clean InP (110) facet, reaction AsH2C(CH3)3(g) → AsH2* + C(CH3)3* (dissociative adsorption; AsH2 goes to the In atom and C(CH3)3 to the P atom) at two bonded surface atoms (bare In and bare P), 1.47 nm² cell by r2SCAN+rVV10 -> length of the newly formed As-In bond in the product 2.64 Å, length of the newly formed C-P bond in the product 1.91 Å